Calculated properties

Ti2Bi5O12 (space group C2/m) by r2SCAN => a-axis length 12.63 Å, b-axis lattice constant 6.060 Å, length of lattice vector c 7.296 Å, ρ_calc 8.297 g/cm³, mean NN distance 2.121 Å, conventional unit cell angle β 107.2 deg
KMgPCl6 (space group P312, trigonal), (10-10) plane strained biaxially by +3.6% by SevenNet-0+D3(BJ) (machine-learned potential) => E_strained − E_unstrained -45.03 meV per atom, average in-plane normal stress (+ tensile, − compressive) 0.174 GPa
Li2TiF6 (space group P-31m) by LDA => calculated Eg^dir 4.723 eV
InAlPSb (space group Pmm2, orthorhombic), at 1.5 GPa by r2SCAN => distance from Sb to its farthest first-shell neighbor 2.750 Å, dilatation ΔV/V -2.284 %
copper palladium phosphide CuPdP (space group F-43m, cubic) by HSE12s => lowest ω_opt(Γ) (< 0 if imaginary) 145.4 1/cm
MgHgS2 (space group Pmc21) by WC (remark: doubtful: it includes the strain energy of another functional's geometry) => energy per atom referenced to the R-3m structure -34.91 meV per atom
intermetallic Pt3Hg2 (space group P-3m1, trigonal) by r2SCAN => ρ_calc 19.03 g/cm³, mean NN distance 2.836 Å, a-axis length 2.955 Å, length of lattice vector c 11.39 Å, average distance from the Hg site to its 12 nearest neighbors 2.904 Å
TaNbSSe3 (space group P3m1, trigonal) by r2SCAN+D3(BJ) => lowest ω_opt(Γ) (< 0 if imaginary) 18.94 1/cm